harmonic transition-state theory on r2SCAN+rVV10//rev-vdW-DF2 gives the Langmuir–Hinshelwood step cyclo[CCH(O)CH2CH2CCHCH2CH2](a) + O(a) → cyclo[CCH(O)CH2CH2CCHCH2CH](a) + OH(a) over Ru(0001) (remark: the same calculation in rev-vdW-DF2 missed its lab check on barriers) a log10 of the forward rate constant in s⁻¹ (200 °C, per site at unit coverages) of -0.7, a log10 of the forward rate constant in s⁻¹ (300 °C, per site at unit coverages) of 1.7, a log10 of the forward rate constant in s⁻¹ (400 °C, per site at unit coverages) of 3.5 and a log10 of the backward rate constant in s⁻¹ (300 °C, per site at unit coverages) of 5.4.